DFT results

1. AlAu$_2$Ca [Pnma], substitutional In impurity at the Al site, 1/8 substitution: r2SCAN+SOC (remark: doubtful: it includes the strain energy of another functional's geometry) energy of substitution 0.4 eV
2. La6Sn2NO [Fm-3m], F substituting for O, 1 in 4: HSE (remark: doubtful) energy of substitution 0.8 eV
3. BaClN$_3$ [P2$_1$/m], substitutional P impurity at the N site (3-fold site), 1/18 substitution: r²SCAN energy of substitution 1.0 eV
4. rocksalt stannous telluride [Fm$\bar{3}$m], substitutional Zr impurity at the Sn site, 1/16 substitution: HSE (remark: doubtful: it includes the strain energy of another functional's geometry) energy of substitution 0.0 eV